[VASP (PBEsol, Makov-Payne)] threefold-coordinated oxygen vacancy adjacent to Si in 3.5 nm HfO₂ on 3.2 nm SiO₂: binding energy = 0.855 eV, memory window = 4.48 V, log10 of the retention time in s = 6.62, log10 of the erase time in s = -0.993
[CCSD(T) embedded in MP2 and periodic PBE-D3] C₂H₄ adsorbed at the Ca site of MgO(001) under −3% strain: binding energy = 0.346 eV